DFT results

With r2SCAN meta-GGA, we obtain for the (010) surface of SrWON2 (Pna21) an ionization potential of 4.78 eV.
Calculations on Ba2HfZrO6 (Fm-3m) with DFT (PBEsol) yield a shear modulus of 102 GPa and a Young's modulus of 254 GPa.